Computed values

Formula & Symmetry & System & Theory & Gravimetric capacity when filled with Li [mAh/g] \\
\hline
monoclinic diniobium trioxide & C2/c, no. 15 & element: Li & r2SCAN & 111 \\
R-niobia & - & - & r2SCAN & 98 \\